First-principles data

We ran PET-MAD-S 1.6 (machine-learned potential) on Sb1 Te3 Tl3 (No. 160) and found that its GH is 5.10 GPa, its isotropic Young's modulus in the Voigt–Reuss–Hill (VRH) scheme is 13.80 GPa, its elastic modulus C11 is 20.36 GPa, its elastic modulus C12 is 12.27 GPa, its elastic modulus C13 is 11.54 GPa and its elastic modulus C33 is 31.17 GPa.